{"formula": "PdNb₂Te₆", "case": "Ir-for-Nb substitution in a sheet, 1 in 6", "xc": "HSE", "density of states N(E) averaged over approximately EF ± 0.4 eV [states/eV per atom]": 0.170}
{"formula": "CaMg₆La", "sg": "P6̄m2, No. 187", "case": "neutral Mg-on-La antisite, 48-atom cell, from the pure elements", "xc": "PET-MAD-S 1.6 (machine-learned potential)", "energy of formation [eV]": 0.64}
{"formula": "Ti₂RuPtBi₂", "sg": "I4̄2d, No. 122", "xc": "MACE-MPA-0 (machine-learned potential)", "formation energy per atom [eV/atom]": -0.38}
{"formula": "InBi", "sg": "P4/nmm, No. 129", "case": "S-for-Bi substitution, 1 in 16", "xc": "r²SCAN", "remark": "doubtful: it relaxed to a cell whose proportions differ from the given one's by over 8%", "density of states N(E) averaged over approximately EF ± 0.4 eV [states/eV per atom]": 0.282}